r2SCAN+rVV10 run on orthorhombic CrSbSe3 in Pnma finished: root-mean-square displacement of Cr along one axis at 298 K = 0.089 Å, root-mean-square displacement of Sb along one axis at 298 K = 0.127 Å, root-mean-square displacement of Se along one axis at 298 K = 0.099 Å
r2SCAN+rVV10 run on trigonal Mg2In2Se5 in P-3m1 finished: root-mean-square displacement of Mg along one axis at 298 K = 0.132 Å, root-mean-square displacement of In along one axis at 298 K = 0.123 Å, root-mean-square displacement of Se along one axis at 298 K = 0.118 Å
r2SCAN run on diaspore (AlO(OH)) in Pnma finished: root-mean-square displacement of Al along one axis at 298 K = 0.056 Å, root-mean-square displacement of O along one axis at 298 K = 0.062 Å, root-mean-square displacement of H along one axis at 298 K = 0.123 Å
r2SCAN+U run on cubic Cs2NaFeF6 in Fm-3m finished: root-mean-square displacement of Cs along one axis at 298 K = 0.112 Å, root-mean-square displacement of Na along one axis at 298 K = 0.130 Å, root-mean-square displacement of Fe along one axis at 298 K = 0.092 Å, root-mean-square displacement of F along one axis at 298 K = 0.120 Å
r2SCAN run on γ-Li2BeSiO4 finished: root-mean-square displacement of Li along one axis at 298 K = 0.106 Å, root-mean-square displacement of Be along one axis at 298 K = 0.074 Å, root-mean-square displacement of Si along one axis at 298 K = 0.060 Å, root-mean-square displacement of O along one axis at 298 K = 0.076 Å
r2SCAN+rVV10 run on 1T-ZrSe2 in P-3m1 finished: root-mean-square displacement of Zr along one axis at 298 K = 0.101 Å, root-mean-square displacement of Se along one axis at 298 K = 0.095 Å
r2SCAN run on hexagonal Y3AgGeS7 in P6_3 finished: root-mean-square displacement of Ag along one axis at 298 K = 0.114 Å, root-mean-square displacement of Y along one axis at 298 K = 0.094 Å, root-mean-square displacement of Ge along one axis at 298 K = 0.083 Å, root-mean-square displacement of S along one axis at 298 K = 0.092 Å
r2SCAN run on half-Heusler ZrNiGe finished: root-mean-square displacement of Zr along one axis at 298 K = 0.061 Å, root-mean-square displacement of Ni along one axis at 298 K = 0.066 Å, root-mean-square displacement of Ge along one axis at 298 K = 0.065 Å
r2SCAN+rVV10 run on C12H22N2O2S2 in P-1 finished: root-mean-square displacement of C along one axis at 298 K = 0.160 Å, root-mean-square displacement of H along one axis at 298 K = 0.229 Å, root-mean-square displacement of O along one axis at 298 K = 0.191 Å, root-mean-square displacement of N along one axis at 298 K = 0.156 Å, root-mean-square displacement of S along one axis at 298 K = 0.188 Å
r2SCAN run on orthorhombic Ba3Pt4Al4 in Cmcm finished: root-mean-square displacement of Ba along one axis at 298 K = 0.145 Å, root-mean-square displacement of Pt along one axis at 298 K = 0.117 Å, root-mean-square displacement of Al along one axis at 298 K = 0.113 Å
r2SCAN run on Ba2AuScO6 in Fm-3m finished: root-mean-square displacement of Ba along one axis at 298 K = 0.073 Å, root-mean-square displacement of Au along one axis at 298 K = 0.046 Å, root-mean-square displacement of Sc along one axis at 298 K = 0.064 Å, root-mean-square displacement of O along one axis at 298 K = 0.085 Å
r2SCAN+rVV10 run on monoclinic C6H10CdCl4N2 in P2_1/c finished: root-mean-square displacement of N along one axis at 298 K = 0.170 Å, root-mean-square displacement of H along one axis at 298 K = 0.229 Å, root-mean-square displacement of Cd along one axis at 298 K = 0.137 Å, root-mean-square displacement of C along one axis at 298 K = 0.161 Å, root-mean-square displacement of Cl along one axis at 298 K = 0.166 Å
r2SCAN+rVV10 run on BaAgScSe3 in Cmcm finished: root-mean-square displacement of Ag along one axis at 298 K = 0.123 Å, root-mean-square displacement of Ba along one axis at 298 K = 0.109 Å, root-mean-square displacement of Sc along one axis at 298 K = 0.103 Å, root-mean-square displacement of Se along one axis at 298 K = 0.099 Å
r2SCAN run on TiNiGe in Pnma finished: root-mean-square displacement of Ti along one axis at 298 K = 0.068 Å, root-mean-square displacement of Ni along one axis at 298 K = 0.070 Å, root-mean-square displacement of Ge along one axis at 298 K = 0.065 Å
r2SCAN run on trigonal Cs2HfF6 in P-3m1 finished: root-mean-square displacement of Cs along one axis at 298 K = 0.144 Å, root-mean-square displacement of Hf along one axis at 298 K = 0.118 Å, root-mean-square displacement of F along one axis at 298 K = 0.170 Å
r2SCAN run on hexagonal La2O2Te in P6_3/mmc finished: root-mean-square displacement of La along one axis at 298 K = 0.073 Å, root-mean-square displacement of O along one axis at 298 K = 0.091 Å, root-mean-square displacement of Te along one axis at 298 K = 0.083 Å
r2SCAN run on tetragonal Nb21S8 in I4/m finished: root-mean-square displacement of Nb along one axis at 298 K = 0.065 Å, root-mean-square displacement of S along one axis at 298 K = 0.067 Å
r2SCAN run on C-type Pm2O3 finished: root-mean-square displacement of Pm along one axis at 298 K = 0.066 Å, root-mean-square displacement of O along one axis at 298 K = 0.079 Å
r2SCAN+U run on tetragonal GaZrMoO6 in P4_2nm finished: root-mean-square displacement of Ga along one axis at 298 K = 0.068 Å, root-mean-square displacement of Zr along one axis at 298 K = 0.075 Å, root-mean-square displacement of Mo along one axis at 298 K = 0.060 Å, root-mean-square displacement of O along one axis at 298 K = 0.075 Å
r2SCAN+rVV10 run on bulk Janus 3R-MoSeS finished: root-mean-square displacement of Mo along one axis at 298 K = 0.067 Å, root-mean-square displacement of Se along one axis at 298 K = 0.076 Å, root-mean-square displacement of S along one axis at 298 K = 0.077 Å
r2SCAN+U run on orthorhombic Mg30MnFeO32 in Pmmm finished: root-mean-square displacement of Mg along one axis at 298 K = 0.063 Å, root-mean-square displacement of Mn along one axis at 298 K = 0.062 Å, root-mean-square displacement of Fe along one axis at 298 K = 0.060 Å, root-mean-square displacement of O along one axis at 298 K = 0.063 Å
r2SCAN+U run on tetragonal MnGa2O4 in I-4 finished: root-mean-square displacement of Mn along one axis at 298 K = 0.101 Å, root-mean-square displacement of Ga along one axis at 298 K = 0.085 Å, root-mean-square displacement of O along one axis at 298 K = 0.096 Å
r2SCAN run on cubic Zr4Pt2N in Fd-3m finished: root-mean-square displacement of Zr along one axis at 298 K = 0.071 Å, root-mean-square displacement of Pt along one axis at 298 K = 0.085 Å, root-mean-square displacement of N along one axis at 298 K = 0.071 Å
r2SCAN+rVV10 run on monoclinic Ca6Se5 in C2/m finished: root-mean-square displacement of Ca along one axis at 298 K = 0.102 Å, root-mean-square displacement of Se along one axis at 298 K = 0.094 Å